First-principles data

compound & case & method & remark & Ru 3d5/2 core-level binding energy relative to E_F (calibrated against one experimental peak) [eV] & Ru 3d5/2 relative binding energy (substrate line set to zero) [eV] \\
\hline
Ru(0001)-(2×2) with 0.25 ML of O in hcp sites & surface Ru atom (bonded to O and 9 Ru, and to O of the adsorbate; 0.9 Å below the adsorbate-free surface's top heavy atom) beside intact adsorbed Hf(MeCp)2Me(OMe), θ = 0.57 nm⁻² & RPBE ΔSCF on r2SCAN+rVV10 geometries & its lab check passed, but had no case like this; at best metastable, as a reacted form is lower & 280.18 & 0.19 \\